OH-terminated disordered RuO₂ layer on Ru(0001) at 3.8 OH/nm², modelling native ruthenium oxide, reaction O-H* + SiMe3(NMe2) → O-SiMe3* + HNMe2 (SiMe3(NMe2) = (dimethylamino)trimethylsilane), 1.57 nm² cell, gas at 10 Pa by transition-state theory on r²SCAN+rVV10 (remark: this method missed its lab check on sticking probabilities; a structure isn't fully relaxed; includes a change of the surface's moments; includes a rearrangement of the surface; its electronic state is in doubt; one patch of a glass that a learned potential made; other bonds change too; with estimated vibrations) => log10 of the site-normalized net reaction rate in s⁻¹ at 150 °C, with competing channels neglected 3.1, log10 of the site-normalized net reaction rate in s⁻¹ at 250 °C, with competing channels neglected 3.7, log10 of the site-normalized net reaction rate in s⁻¹ at 350 °C, with competing channels neglected 3.1, log10 of the site-normalized net reaction rate in s⁻¹ at 450 °C, with competing channels neglected 2.7
non-crystalline In-Zn oxide of metal composition In:Zn = 1:2, O atom (bonded to 1 In and 3 Zn; 3.26 Å from the defect) at an O vacancy holding two H (charge 0; as two H on metals; the missing O was bonded to 2 In and 2 Zn; nearest metals Zn at 1.9 Å, In at 2.1 Å, In at 2.2 Å, Zn at 3.0 Å and Zn at 3.3 Å) by HSE06 on r²SCAN geometries (remark: such values missed their lab check; a learned potential made the glass) => electric quadrupole coupling constant C_Q of the O-17 nucleus 1.93 MHz